Computed values

- hcp Cu (P63/mmc), +1% uniaxial strain along [11-20]: PBE density of electronic states g(E) within roughly 0.2 eV on either side of the Fermi level 0.332 states/eV per atom, mean Fermi speed 9.619 10⁵ m/s, total energy per atom referenced to zero strain 0.398 meV per atom, σ (uniaxial, tension positive) 1.252 GPa
- zinc-blende gallium bismuthide: r2SCAN+SOC density of electronic states g(E) within roughly 0.2 eV on either side of the Fermi level 0.091 states/eV per atom
- Cr2CN (P4/mmm): PBEsol (remark: not the ground state) density of electronic states g(E) within roughly 0.2 eV on either side of the Fermi level 0.720 states/eV per atom, mean Fermi speed 2.556 10⁵ m/s, spin polarization near the Fermi level 27.36 %, maximum site-projected spin moment 1.891 μB
- WAg3 (I4/mmm): PBEsol density of electronic states g(E) within roughly 0.2 eV on either side of the Fermi level 0.982 states/eV per atom, mean Fermi speed 2.183 10⁵ m/s
- K2WCl6 (potassium hexachlorotungstate(IV)) (Fm-3m), -1% biaxial strain in the (001) plane: PBE density of electronic states g(E) within roughly 0.2 eV on either side of the Fermi level 1.226 states/eV per atom, total energy per atom referenced to zero strain 0.416 meV per atom, average in-plane normal stress (+ tensile, − compressive) -0.197 GPa
- W3Al (Pm-3n): PBE density of electronic states g(E) within roughly 0.2 eV on either side of the Fermi level 0.427 states/eV per atom, VRH shear modulus G 141.2 GPa, Young's modulus (Voigt–Reuss–Hill average) 357.3 GPa, stiffness matrix element C11 507.5 GPa, stiffness matrix element C12 126.1 GPa, stiffness matrix element C44 115.3 GPa
- RuWO5 (Amm2): PBE density of electronic states g(E) within roughly 0.2 eV on either side of the Fermi level 0.249 states/eV per atom
- NbMo2 (Fmmm), on the lattice of WMo2: PBE density of electronic states g(E) within roughly 0.2 eV on either side of the Fermi level 0.524 states/eV per atom, mean Fermi speed 8.276 10⁵ m/s
- CoCuSi4 (R-3m), +3% biaxial strain in the (0001) plane: BLYP density of electronic states g(E) within roughly 0.2 eV on either side of the Fermi level 0.338 states/eV per atom, total energy per atom referenced to zero strain 14.73 meV per atom, average in-plane normal stress (+ tensile, − compressive) 5.015 GPa
- ThOs2Si2 (I4/mmm): r2SCAN density of electronic states g(E) within roughly 0.2 eV on either side of the Fermi level 0.481 states/eV per atom
- MgCd2 (C2/m), +2% biaxial strain in the (001) plane: r2SCAN density of electronic states g(E) within roughly 0.2 eV on either side of the Fermi level 0.277 states/eV per atom
- RuNbO4 (Cmmm), +0.75% shear strain between [001] and [010]: AM05 density of electronic states g(E) within roughly 0.2 eV on either side of the Fermi level 0.632 states/eV per atom, spin polarization near the Fermi level -39.59 %, maximum site-projected spin moment 0.504 μB
- hcp hafnium: LDA density of electronic states g(E) within roughly 0.2 eV on either side of the Fermi level 0.820 states/eV per atom, mean Fermi speed 3.834 10⁵ m/s
- CoBi2GeO6 (R3), -1.5% biaxial strain in the (0001) plane: PBE density of electronic states g(E) within roughly 0.2 eV on either side of the Fermi level 0.614 states/eV per atom, spin polarization near the Fermi level -99.97 %, maximum site-projected spin moment 2.482 μB
- In (indium) (Fm-3m): PBEsol density of electronic states g(E) within roughly 0.2 eV on either side of the Fermi level 0.470 states/eV per atom
- VSn2S6, freestanding sheet, +1% biaxial strain in its plane: LDA density of electronic states g(E) within roughly 0.2 eV on either side of the Fermi level 0.455 states/eV per atom, spin polarization near the Fermi level 72.11 %, maximum site-projected spin moment 0.809 μB
- CdPbSe2 (P4mm): PW91 density of electronic states g(E) within roughly 0.2 eV on either side of the Fermi level 0.154 states/eV per atom, mean Fermi speed 5.733 10⁵ m/s
- AgCuAu2Sn2 (Immm): r2SCAN density of electronic states g(E) within roughly 0.2 eV on either side of the Fermi level 0.330 states/eV per atom
- Ru2Ge3 (I4/mmm): r2SCAN density of electronic states g(E) within roughly 0.2 eV on either side of the Fermi level 0.397 states/eV per atom, spin polarization near the Fermi level 30.74 %, maximum site-projected spin moment 0.668 μB
- Pt2Pb7Sn (Cm): PBEsol (remark: doubtful: the k-mesh, or the interpolation on it, may be too coarse) density of electronic states g(E) within roughly 0.2 eV on either side of the Fermi level 0.533 states/eV per atom
- PtCu3 (C2/m): PBE density of electronic states g(E) within roughly 0.2 eV on either side of the Fermi level 0.361 states/eV per atom, mean Fermi speed 6.772 10⁵ m/s
- ZrSeTe (P-6m2), on the lattice of MoSeTe: PBE+D3(BJ) density of electronic states g(E) within roughly 0.2 eV on either side of the Fermi level 0.770 states/eV per atom, stiffness matrix element C11 61.35 GPa, stiffness matrix element C12 92.97 GPa, stiffness matrix element C13 62.69 GPa, stiffness matrix element C33 141.0 GPa, stiffness matrix element C44 23.05 GPa
- Li4NiHg2Sn (R3m): LAK density of electronic states g(E) within roughly 0.2 eV on either side of the Fermi level 0.315 states/eV per atom
- PbAl2SnO6 (P4/mmm): LDA (remark: doubtful) density of electronic states g(E) within roughly 0.2 eV on either side of the Fermi level 0.192 states/eV per atom